DFT results

formula  space group  system  theory  remark  normal Hall coefficient at 295 K (low field along a, negative for n-type conduction) [×10⁻¹⁰ m³/C]  low-field ordinary RH (295 K, H ∥ c) [×10⁻¹⁰ m³/C]  direction-averaged ordinary low-field Hall coefficient RH at 295 K (negative for electrons) [×10⁻¹⁰ m³/C]
rhombohedral Ti8C5  No. 166  crystal structure from r2SCAN  HSE06 + Boltzmann transport with a constant mean free path  the same calculation in r2SCAN missed its lab check  2.47  4.60  3.18